With PET-MAD-S 1.6 (machine-learned potential), we obtain for Al₅P₂AsSb₂ (No. 119) an enthalpy of formation of -0.47 eV per atom.
Calculations on YNiHgGe₂ (No. 119) with LDA yield an enthalpy of formation of -0.37 eV per atom.